Q: What does r2SCAN give for CuAlSeS in I212121 (at 600 K)?
A: The cubic forces at classical thermal displacements percent of harmonic is 28, the four phonon percent of heat carrying phonons scattering is 23 and the tunnelling percent of conductivity is 8.

Task: estimate the r²SCAN+SOC result for p-type carriers in sodalite-type Ca4Al6O12S in I-43m (remark: The holes are so heavy that they may hop rather than move in bands, which the calculation assumes).
Answer: Seebeck coefficient at 900 K (doping 1e+18 per cm³) 830 μV/K, Seebeck coefficient at 900 K (doping 1e+19 per cm³) 632 μV/K, Seebeck coefficient at 900 K (doping 1e+20 per cm³) 434 μV/K and Seebeck coefficient at 900 K (doping 1e+21 per cm³) 231 μV/K

Task: estimate the r²SCAN+U result for Sr4FeNbO8 in Cmmm.
Answer: vibrational free energy (50 K) 53 meV/atom, vibrational free energy (100 K) 50 meV/atom, vibrational free energy (200 K) 38 meV/atom, vibrational free energy (298 K) 16 meV/atom, vibrational free energy (600 K) -88 meV/atom and vibrational free energy (1000 K) -284 meV/atom

Q: What does r2SCAN give for BaLaF5 in C2/c (remark: has imaginary modes)?
A: The most imaginary phonon frequency is -17 cm-1, the highest phonon frequency is 454 cm-1 and the highest longitudinal phonon frequency at gamma is 454 cm-1.

Q: What does r2SCAN give for Ac2(CN2)S2 in C2/m?
A: The mean phonon frequency (Ac) is 90 cm-1, the mean phonon frequency (C) is 846 cm-1, the mean phonon frequency (N) is 548 cm-1 and the mean phonon frequency (S) is 212 cm-1.

Q: What does r2SCAN give for BaNb8O14 in Pbam (temp. 600 K)?
A: The cubic forces at classical thermal displacements percent of harmonic is 19, the four phonon percent of heat carrying phonons scattering is 6 and the tunnelling percent of conductivity is 19.

Task: estimate the r2SCAN result for FeAl2Se3S in P1 (temp. 300 K).
Answer: frequency below which heat is carried in 100 nm grains (50%) 52 cm-1 and frequency below which heat is carried in 100 nm grains (90%) 113 cm-1

Q: What does r2SCAN give for PbCuP2O7 in P21/c (temp. 300 K)?
A: The lattice thermal conductivity within one 100 nm grain (a) is 0.78 W/(m K), the lattice thermal conductivity within one 100 nm grain (b) is 1.5 W/(m K) and the lattice thermal conductivity within one 100 nm grain (c) is 1.2 W/(m K).

Task: estimate the r²SCAN+SOC result for Sb4Se3 in R-3m (remark: The undoped crystal's own electrons and holes change the coefficient by 10 μV/K or more up to 10²⁰ per cm³ at 300 K, up to 10²⁰ at 600 K and up to 10²⁰ at 900 K, and the second set's often at heavier doping and lower temperature too. Those values, of which some even have their sign reversed, hang on the overlap, and on giving electrons and holes the same relaxation time. r2SCAN can close a real gap. HSE06 gives these bands no gap).
Answer: undoped carriers of each sign (300 K) 1.3e+20 per cm³, undoped carriers of each sign (600 K) 1.5e+20 per cm³ and undoped carriers of each sign (900 K) 1.9e+20 per cm³

Task: estimate the r²SCAN+SOC result for CB electrons in CaInNbO5 in C2/c.
Answer: highest power factor over relaxation time (with a coefficient of at least 100 microvolt per K, 600 K) 8.6 ×10¹⁰ W/(m K² s)

Q: What does r2SCAN give for AgCuGa2Se4 in I-4?
A: The rms displacement at 298 K (Se, c) is 0.109 Å and the rms displacement at 298 K (Se, perpendicular to c) is 0.104 Å.

Task: estimate the r2SCAN result for Cu2ZnSnS4 in P-42c.
Answer: mean on site force constant (Cu) 61 N/m, mean on site force constant (Zn) 103 N/m, mean on site force constant (Sn) 207 N/m and mean on site force constant (S) 147 N/m